First-principles data

[HSE06@PBE] SnF4 (I4/mmm, #139), two-dimensional (2D) nanosheet, 4-layer: computed band gap = 5.83 eV
[DFT-PBEsol] Ta2ZnSe5, sheet: computed band gap = 0.00 eV
[RPBE] Hf7ZrN8 (P-6m2, #187), carbon dopant on a nitrogen site (C_N) (site 4 of 4), 4.17% C-doped: density of states within about 0.4 eV of the Fermi level = 0.237 states/eV per atom
[rev-vdW-DF2] In2SeS (Cm, #8): computed band gap = 0.34 eV
[DFT-PBE] Ga2TeS, two-dimensional (2D) nanosheet: lattice constant a = 3.896 Å, mean distance to the nearest neighbour = 2.498 Å, height between the outermost atoms = 4.799 Å, mean distance from S to its 3 nearest neighbours = 2.444 Å
[HSE06@PBE] chalcopyrite AgGaS2 (110) surface, d_slab = 6.0 Å: electron affinity = 4.08 eV
[DFT (LDA)] AuSe (C2/m), (010) surface, 3.7 Å film: computed band gap = 0.00 eV; vs measured: bulk AuSe (β, C2/m): band gap 0.7 eV (bulk)
[WC] CdSn2Te3 (P-3m1), (10-10) surface, 11.6 Å film: surface energy = 0.46 J/m2
[PBE+SOC] Ti4Si3Ge (P2/m): density of states within about 0.4 eV of the Fermi level = 0.581 states/eV per atom
[DFT-PBE] La3LuO6 (R-3, #148): density = 6.611 g/cm³, mean distance to the nearest neighbour = 2.284 Å, lattice constant a = 10.11 Å, lattice constant c = 11.71 Å, mean distance from Lu to its 6 nearest neighbours = 2.243 Å
[MACE-MPA-0 (machine-learned potential)] Al3GaAs4 (P-43m, #215): shear modulus (Hill average) = 34.65 GPa, Young's modulus (Hill average) = 90.77 GPa, energy of mixing from GaAs and AlAs in the F-43m structure = -1.956 meV/atom, Poisson's ratio (Hill average) = 0.310, Vickers hardness (empirical estimate) = 5.233 GPa, longitudinal speed of sound in a polycrystal = 5.619 km/s
[HSE03] ScAlN2 (P3m1, #156), sulfur dopant on a nitrogen site (S_N) (site 3 of 6), 1 of 18 replaced: computed widest gap near the Fermi level = 3.223 eV, computed gap between filled and empty levels = 0.000 eV, net spin moment of the cell = 1 μB, largest spin moment on one atom = 0.182 μB
[DFT (LDA)] Sc10InGaN12 (C2/m, #12) (remark: doubtful: it includes the strain energy of another functional's geometry): energy of mixing from Sc5InN6 and Sc5GaN6 in the P2/m structure = 3.010 meV/atom
[GLLB-SC] GaP (110) surface, d_slab = 9.6 Å: computed band gap = 1.80 eV; vs measured: bulk GaP (zincblende, F-43m): band gap 2.3 eV (300 K)
[vdW-DF] MoVS4 (P-6m2, #187), arsenic dopant on a sulfur site (As_S) (next to 3 Mo), 1 of 16 replaced: density of states within about 0.4 eV of the Fermi level = 0.416 states/eV per atom, spin polarisation near the Fermi level = -23.85 %, net spin moment of the cell = 3.208 μB, largest spin moment on one atom = 0.881 μB
[WC] Li4PH (001) surface (I4_1/a, #88), d_slab = 6.0 Å: ionization energy = 3.38 eV